Calculated properties

Within r2SCAN, PdCu3Zn4 (space group I4/mmm) is found to have a shortest Cu–Zn distance of 2.53 Å and a shortest Pd–Zn distance of 2.61 Å. Within r2SCAN, intermetallic Hf2Zr (space group Cmcm) is found to have a closest Hf–Hf contact distance of 3.13 Å and a shortest Hf–Zr distance of 3.15 Å. Within r2SCAN, intermetallic Co2Rh4Ir5 (space group C2/m) is found to have a closest Rh–Rh contact distance of 2.60 Å, a shortest Co–Rh distance of 2.63 Å, a shortest Co–Ir distance of 2.64 Å, a closest Ir–Ir contact distance of 2.64 Å and a shortest Rh–Ir distance of 2.66 Å. Within r2SCAN, intermetallic Ni5ZnGa4 (space group P4/mmm) is found to have a shortest Ni–Ga distance of 2.46 Å and a shortest Ni–Zn distance of 2.50 Å. Within r2SCAN+U, the strontium tantalum vanadium oxide Sr2TaVO6 (space group P21/c) is found to have a shortest Ta–O distance of 1.96 Å, a shortest V–O distance of 1.98 Å and a shortest Sr–O distance of 2.59 Å. Within r2SCAN+rVV10, Cs2LiPa2Se6 (space group C2/m) is found to have a shortest Pa–Se distance of 2.80 Å, a shortest Li–Se distance of 2.91 Å and a shortest Cs–Se distance of 3.58 Å. Within r2SCAN, intermetallic La3Mg2Cu4 (space group C2/m) is found to have a closest Cu–Cu contact distance of 2.62 Å, a shortest Mg–Cu distance of 2.71 Å and a shortest La–Cu distance of 2.84 Å. the niobium indium gallium boride Nb4InGaB2 (space group P-6m2) was studied in r2SCAN, where its shortest Nb–B distance equals 2.24 Å, its shortest Nb–Ga distance equals 2.83 Å and its shortest Nb–In distance equals 3.04 Å. Within r2SCAN, the scandium zirconium tantalum carbide ScZr2TaC4 (space group P2/m) is found to have a shortest Ta–C distance of 2.25 Å, a shortest Sc–C distance of 2.31 Å and a shortest Zr–C distance of 2.31 Å. Within r2SCAN+U, titanium(III) oxyfluoride (space group P2/m) is found to have a shortest Ti–F distance of 1.97 Å and a shortest Ti–O distance of 2.06 Å. Within r2SCAN+rVV10, C13H9AgN4O3 (space group Cc) is found to have a shortest C–H distance of 1.08 Å, a shortest O–N distance of 1.24 Å, a shortest C–N distance of 1.31 Å and a shortest Ag–N distance of 2.22 Å. Within r2SCAN, intermetallic DyCd2 (space group P6/mmm) is found to have a closest Cd–Cd contact distance of 2.83 Å and a shortest Dy–Cd distance of 3.32 Å. Within r2SCAN+rVV10, the rubidium manganese protactinium selenide RbMnPaSe3 (space group Cmcm) is found to have a shortest Mn–Se distance of 2.50 Å, a shortest Pa–Se distance of 2.86 Å and a shortest Rb–Se distance of 3.42 Å. Within r2SCAN+rVV10, TlRbTeCl6 (space group P-31c) is found to have a shortest Te–Cl distance of 2.56 Å, a shortest Tl–Cl distance of 3.16 Å and a shortest Rb–Cl distance of 3.28 Å. the potassium scandium aluminum selenide K3Sc2AlSe6 (space group C2/m) was studied in r2SCAN+rVV10, where its shortest Al–Se distance equals 2.61 Å, its shortest Sc–Se distance equals 2.73 Å and its shortest K–Se distance equals 3.20 Å. Within r2SCAN, intermetallic CrFe3Pd6 (space group P21/m) is found to have a closest Fe–Fe contact distance of 2.60 Å, a shortest Fe–Pd distance of 2.63 Å and a shortest Cr–Pd distance of 2.65 Å.